With rev-vdW-DF2, we obtain for Bi$_{Te}$ (next to 3 W) in trigonal WMoSe$_{2}$Te$_{2}$ [No. 156] (substituted fraction x = 1/8) a calculated widest gap near the Fermi level of 0.382 eV and a calculated gap between filled and empty levels of 0.000 eV.
Calculations on Ba$_{Rb}$ in orthorhombic Rb$_{2}$Pt$_{3}$S$_{4}$ [No. 69] (substituted fraction x = 1/8) with revPBE yield a calculated widest gap near the Fermi level of 1.313 eV and a calculated gap between filled and empty levels of 0.000 eV.